DFT results

Calculations on cod adsorbed on Ir(100) (cod: 1,5-cyclooctadiene) with rev-vdW-DF2 yield a shortest C–Ir bond length between adsorbate and surface of 2.14 Å and a d<sub>max</sub>(C-C) within the adsorbate of 1.54 Å.